Simulation summary

According to r2SCAN with spin–orbit coupling, holes in Ag2HgSnS4 [I-42m] (remark: The undoped crystal's own electrons and holes change the coefficient by 10 μV/K or more up to 10¹⁹ per cm³ at 600 K and up to 10²⁰ at 900 K, and the second set's often at heavier doping and lower temperature too. Those values, of which some even have their sign reversed, hang on the gap, and on giving electrons and holes the same relaxation time. r2SCAN usually makes a gap too narrow. HSE06 gives these bands a gap of 0.96 eV) has a peak τ-scaled power factor σS²/τ at 300 K under the constraint abs(S) ≥ 100 μV K⁻¹ of 12 ×10¹⁰ W/(m K² s).

At the r2SCAN with spin–orbit coupling level, p-type carriers in calcium gallogermanate [C2] (remark: The holes are so heavy that they may hop rather than move in bands, which the calculation assumes) shows a maximum power factor divided by relaxation time at 300 K of 6.1 ×10¹⁰ W/(m K² s), a maximum power factor divided by relaxation time at 600 K of 4.9 ×10¹⁰ W/(m K² s) and a maximum power factor divided by relaxation time at 900 K of 5.0 ×10¹⁰ W/(m K² s).

According to HSE06 with spin–orbit coupling, electron transport in Sr9Cu2Zn4O14 [C2/m] has a maximum power factor divided by relaxation time at 300 K of 4.1 ×10¹⁰ W/(m K² s), a maximum power factor divided by relaxation time at 600 K of 9.1 ×10¹⁰ W/(m K² s) and a maximum power factor divided by relaxation time at 900 K of 13 ×10¹⁰ W/(m K² s).

According to HSE06 with spin–orbit coupling, p-type carriers in LiGe2N3 [Cmc2_1] has a maximum power factor divided by relaxation time at 300 K of 27 ×10¹⁰ W/(m K² s), a maximum power factor divided by relaxation time at 600 K of 41 ×10¹⁰ W/(m K² s) and a maximum power factor divided by relaxation time at 900 K of 43 ×10¹⁰ W/(m K² s).